DFT results

## hydroxylated WZ ZnO(10-10) (per nm²: 3.0 terminal OH, 3.0 μ-OH, 3.0 H2O), band of the symmetric O-H stretch of hydrogen-bonded OH2 bonded to Zn (4 modes per cell), simulation cell of 1.3 nm²
PBEsol results
⟨d⟩ of the stretching bonds: 1.025 Å

## bare Ru(0001), band of the antisymmetric Ru-N stretch of NH bonded to N and two Ru (mixed with the skeletal bend at NH bonded to N and two Ru; one mode per cell) at the reacting site after the step N2H4 → NHNH2* + H* (N2H4 dissociates at a bond to H), 1.0 nm² cell
rev-vdW-DF2 results
remark: the product may have lower forms
⟨d⟩ of the stretching bonds: 2.117 Å